Calculated properties

[PBE0-D3(BJ)/SMD//B3LYP-D4 with no outer waters] aqueous conversion of [Fe(C3H4N2)2(H2O)4]²⁺ (octahedral, quintet, ligand bound by 2 ring N, protonated at ring N ×2) to [Fe(C3H4N2)2(H2O)3]²⁺ (trigonal bipyramidal, quintet, ligand bound by 2 ring N, protonated at ring N ×2), balanced by liquid water; ligand, in any protonation state: imidazole (remark: not checked against measurements): standard Gibbs energy difference (products − reactants) at 25 °C = 4.8 kJ mol⁻¹
[HSE06-D3(BJ) on r2SCAN+rVV10 geometries] one Ne atom on free-standing pristine monolayer InSe (remark: r2SCAN+rVV10 missed its lab check on the few such cases measured; partly strain, at r2SCAN+rVV10's lattice constant): energy of the penetration transition state with respect to the free gas = 2.43 eV, activation energy for permeation from the physisorbed state = 2.48 eV, overall translocation barrier relative to the in-pore binding site = 1.45 eV
[HSE06 on r2SCAN geometries] heavily vanadium-doped silicon (Fd-3m, 3.12% of sites substituted, 1.5×10²¹ cm⁻³), periodic array of neutral dopants, at the undoped r2SCAN lattice, no spin-orbit coupling (remark: not checked against measurements; its carriers are neither clearly free nor bound; the valence band edge is ill-defined): average energy of the spin-majority V d-derived level within the conduction band, referenced to the valence-band maximum = 1.70 eV, lower edge of the majority-spin V d band in the conduction band relative to the VBM = 1.67 eV, upper edge of the majority-spin V d band in the conduction band, above the VBM = 1.77 eV, percent occupancy of the majority-spin V d resonant level in the conduction band = 0.0 %, V weight of the majority-spin V d level in the conduction band = 55 %
[HISS] As vacancy near the interface of pseudomorphic In0.5Ga0.5As on InP(001), 9.6 Å into the In0.5Ga0.5As from interface 2, at a site bonded to 2 Ga + 2 In (remark: one site in one model; the same calculation in HSE06 missed its lab check): effective electron correlation energy, U_eff, of the defect in charge state +2 = -0.57 eV, effective electron correlation energy, U_eff, of the defect in charge state +1 = 1.37 eV
[HSE06] HfO2 [Pca21], Si(Hf)–F(O) center, charge 0, spin 1/2, on the O site with 3 Hf at a mean 2.10 Å, about C1 symmetry, nucleus: O with 3 Hf at 2.09 to 2.16 Å, 2.51 Å from the atom with the most spin (remark: this charge is never the stable one; the electron may be partly the host's own): p-projected spin magnetization within the atom's PAW sphere = 0.022 electrons
[a mean-field microkinetic model on optB88-vdW//rev-vdW-DF2 (worse than guessing on published processes)] three-pulse thermal ALD process for Mo5Si3 with MoCl5 first, SiCl4 second and H2 third on Si-terminated Mo5Si3(110), doses: 10 Pa for 2 s then 100 Pa for 10 s then 100 Pa for 10 s, with 5 s purges (remark: this model missed its lab check; saturation is unsure, as dense layers rebuild the surface; no growth of Mo5Si3; that may be false, as this functional puts deposition too far uphill): net areal density of Mo atoms added per cycle at 300 °C = 0.00 atoms/nm², net areal density of Si atoms added per cycle at 300 °C = 0.00 atoms/nm², net areal density of Mo atoms added per cycle at 400 °C = 0.00 atoms/nm², net areal density of Si atoms added per cycle at 400 °C = 0.00 atoms/nm²
[r2SCAN on HSE06 geometries] MgO [Fm-3m], Co(Mg), charge +2, spin 1/2, about D3d symmetry, nucleus: Mg with 6 O at 2.07 to 2.13 Å, 2.99 Å from the atom with the most spin, mean of 12 alike (remark: the sign means little, as η is near 1): ²⁵Mg quadrupolar coupling constant C_Q = 1.86 MHz
[RPBE//rev-vdW-DF2] reaction Ir(EtCp)(chd)* → Ir(chd)* + (EtCp)* on Ir(211) precovered with 7.7 O per nm², 1.82 nm² cell, chd: 1,3-cyclohexadiene (remark: the barrier may be too high, as the path starts above the reactants' lowest state): transition-state level on the energy profile, with the gas-phase reactant as zero = 2.50 eV, ΔE_a,app (covered − clean), with gas-phase reference states = 4.32 eV
[RPBE//rev-vdW-DF2] AlCl2F adsorbate on NiAl(100), Al-terminated (remark: the same calculation in rev-vdW-DF2 missed its lab check): binding energy to the surface (negative if bound) = -1.98 eV, formation energy ΔE_f with respect to solid aluminum and gaseous HCl, HF and H2 = -5.09 eV
[HSE06] diamond cubic Si [Fd-3m], C on Si's site next to Te on Si's site, charge +1, spin 1/2, about C3v symmetry, nucleus: Te with 3 Si at 2.58 Å, part of the defect, 2.97 Å from the atom with the most spin (remark: sensitive to the k-mesh): net unpaired spin inside the atomic Voronoi polyhedron = 0.057 electrons, PAW-sphere s spin population of the atom = 0.020 electrons, p-projected spin magnetization within the atom's PAW sphere = 0.028 electrons, d-projected spin magnetization within the atom's PAW sphere = 0.003 electrons
[r2SCAN on r2SCAN+rVV10 geometries] glassy In2O3, one He atom, at one cell's bottleneck, in a ring of 4 In and 4 O atoms, centred 1.41 Å from the nearest atom of the undisturbed glass, closest contact He to In 2.17 Å (remark: not checked against measurements; a learned potential made the glass; bonds of the glass change): activation energy of permeability (peak of the lowest-barrier path across the glass, gas-phase reference) = 1.45 eV, energy barrier for diffusion along the easiest path through the glass (highest point minus lowest-energy site) = 1.20 eV
[RPBE//rev-vdW-DF2] elementary step *Si2H6 → 2 *SiH3 on Mo(110) in the presence of 1.7 preadsorbed (CH3)3CN species per nm², 1.75 nm² cell (remark: the path may rise further; only an estimate, as no saddle converged; further bonds break past the saddle): transition-state level on the energy profile, with the gas-phase reactant as zero = 1.26 eV
[DD-PBE0 on HSE06 geometries] rutile SnO2, W(Sn), charge +1, spin 1/2, about D2h symmetry, nucleus: O with 3 Sn at 2.05 to 2.06 Å, 4.98 Å from the atom with the most spin, mean of 4 alike (remark: sensitive to the k-mesh): quadrupolar coupling constant χ of oxygen-17 = 6.64 MHz, net unpaired spin inside the atomic Voronoi polyhedron = 0.003 electrons
[RPBE at r2SCAN's lattice] α-quartz GeO2 [P3121], Si(Ge), charge 0, C2 symmetry, local vibrational mode: the 3rd highest of 10 (remark: its lab check passed, but had no case like this; may lie within the host's longitudinal optical band): mode frequency (harmonic) = 970 1/cm
[HISS] wurtzite AlN, V(N)–Si(Al) center, net spin 0 μB at charge 0 and 1 μB at charge -1 (remark: such barriers missed their lab check, and real ones can be far lower): ΔE_b for e⁻ capture (Marcus), initial charge state 0 = 0.05 eV
[binary-encounter-Bethe (BEB) theory on Hartree-Fock orbitals with an ωB97M-V threshold] gaseous SiH3(NHMe), name: (methylamino)silane (remark: this method missed its lab check): total electron ionization (EI) cross-section maximum = 9.40 Å²
[binary-encounter-Bethe (BEB) theory on G0W0 levels//ωB97X-D3(BJ)] gaseous MoHCl2, name: dichlorohydridomolybdenum (remark: not checked against measurements): electron collisional ionisation rate coefficient in a Maxwellian plasma with kT_e = 2 eV = 3.6e-16 m³/s, electron collisional ionisation rate coefficient in a Maxwellian plasma with kT_e = 3 eV = 3e-15 m³/s, electron collisional ionisation rate coefficient in a Maxwellian plasma with kT_e = 5 eV = 2e-14 m³/s, electron collisional ionisation rate coefficient in a Maxwellian plasma with kT_e = 10 eV = 9.7e-14 m³/s
[harmonic transition-state theory on rev-vdW-DF2] the reaction Ru(cod)(CO)3* → Ru(CO)3* + cod* on Ru(0001) precovered with 7.5 O per nm², 1.59 nm² cell, cod: 1,5-cyclooctadiene (remark: this method missed its lab check on clean surfaces' barriers; a ligand is bound by another atom than usual; the barrier may be far too high, as the path may not begin at the reactant's lowest pose; only an estimate, as no saddle converged; may be too fast, as any rise to the separated fragments isn't counted): log10 of the forward rate constant in s⁻¹ at 200 °C = -5.1, log10 of the forward rate constant in s⁻¹ at 300 °C = -1.1, log10 of the forward rate constant in s⁻¹ at 400 °C = 1.7
[B2GP-PLYP-D3(BJ)//ωB97X-D3(BJ)] the gas-phase dissociative ionization e⁻ + Y(NMe2)3 → Y(NMe2)2⁺ + NMe2 + 2 e⁻ (remark: not checked against measurements): thermochemical threshold at 0 K = 8.71 eV
[HSE06] a regular Hf atom (as a self-trapping site) near the interface of amorphous HfO2 on amorphous SiO2, 0.9 Å into the amorphous HfO2 from interface 2, at a site bonded to 5 O (remark: one site in one model): total spin magnetization in charge state 0 = 0.00 μ_B
[r2SCAN] SiC [F-43m], in shear on (001) along [100], other stresses relaxed (remark: on a coarse k-mesh that may miss the band edges): band gap at the r2SCAN maximum stress = 0.00 eV
[r2SCAN with semicore states] amorphous In-Ga-Zn oxide (In:Ga:Zn = 2:3:1), Ga atom (bonded to 5 O at 1.86 to 2.12 Å), defect-free, quenched sample 8 (remark: such values missed their lab check; a learned potential made the glass): ⁷¹Ga quadrupole coupling constant (C_Q) = 24.0 MHz
[r2SCAN] C-type Y2O3, Co(Y), in its lowest form at each charge (remark: not checked against measurements): relaxation volume in charge state 0 = -12.2 Å3
[r2SCAN] amorphous In-Ga-Zn oxide (In:Ga:Zn = 3:1:1), H atom (of a hydroxyl; nearest O at 0.994 and 1.65 Å; its O has In at 2.18 Å (which has 6 O), In at 2.21 Å (6 O), In at 2.44 Å (6 O)) at interstitial H (charge +1; as a hydroxyl; nearest metals Zn at 2.2 Å, In at 2.4 Å, In at 2.6 Å, Ga at 2.6 Å and In at 2.9 Å) (remark: such values missed their lab check, which had only other elements; a learned potential made the glass): ²H quadrupole coupling constant C_Q = 0.199 MHz, electric field gradient asymmetry parameter = 0.13